Simulation summary

[LDA] monoclinic Pb6S2SeTe3(010) surface (C2/m, no. 12), slab thickness = 6.6 Å (remark: doubtful: it includes the strain energy of another functional's geometry): surface energy = 0.64 J/m2
[PET-MAD-S 1.6+D3(BJ) (machine-learned potential)] tetragonal Zr2TiO6(100) surface (P42/mnm, no. 136), slab thickness = 7.1 Å: surface energy = 1.48 J/m2
[SevenNet-0 (machine-learned potential)] rhombohedral Nb4VSn2(0001) surface (R-3m, no. 166), slab thickness = 13.1 Å: surface energy = 2.06 J/m2
[r²SCAN] hexagonal LuIrSn(10-10) surface (P-62m, no. 189), slab thickness = 12.9 Å: surface energy = 1.54 J/m2
[PBEsol] monoclinic ZrTi2Nb6(010) surface (C2/m, no. 12), slab thickness = 4.6 Å: surface energy = 2.05 J/m2
[r²SCAN] monoclinic Bi2Te2Se(001) surface (P21/m, no. 11), slab thickness = 11.9 Å: surface energy = 0.34 J/m2
[HSE06] hexagonal Ti2PtAgAl2(11-20) surface (P-6m2, no. 187), slab thickness = 8.8 Å (remark: doubtful: it includes the strain energy of another functional's geometry): surface energy = 1.77 J/m2
[PET-OMat-S (machine-learned potential)] rhombohedral Pb4SnSeTe4(11-20) surface (R-3m, no. 166), slab thickness = 9.0 Å: surface energy = 0.19 J/m2
[r²SCAN] cubic WO2(110) surface (Fm-3m, no. 225), slab thickness = 6.9 Å: surface energy = 1.03 J/m2
[r²SCAN] Hg2Zn3Se2Te3 (R3m), (11-20) surface, 6.5 Å film: surface energy = 0.28 J/m2
[HSE12s] rhombohedral Pd7Ag6(10-11) surface (R-3m, no. 166), slab thickness = 8.8 Å (remark: doubtful: it includes the strain energy of another functional's geometry): surface energy = 0.98 J/m2
[PBEsol] monoclinic In2Ga2N3As(010) surface (Cm, no. 8), slab thickness = 5.1 Å: surface energy = 0.84 J/m2
[HSE06] orthorhombic TiIr(010) surface (Cmcm, no. 63), slab thickness = 8.2 Å (remark: doubtful: it includes the strain energy of another functional's geometry): surface energy = 2.69 J/m2
[r²SCAN+D3(BJ)-ATM] Na2Li2SrP2 (R-3m), (11-20) surface, 4.4 Å film: surface energy = 0.72 J/m2
[PBEsol] cubic MnSb2(111) surface (Pa-3, no. 205), slab thickness = 11.2 Å: surface energy = 0.81 J/m2
[r²SCAN] CsHgTlCl6 (P312), (11-20) surface, 3.4 Å film: surface energy = 0.09 J/m2